Computed values

## O-site C in an o-phase Hf0.5Zr0.5O2 capacitor with W(001) top and bottom electrodes, electrode plane in contact with the oxide, interface 1, first shell of 2 Hf + 1 W, defect coverage 7.5×10¹³ cm⁻²
DFT-r2SCAN results
remark: one site in one model; the defect moves or rebonds away from this site
length of the C atom's shortest bond, to W: 2.13 Å
Bader charge of the C atom: -1.78 e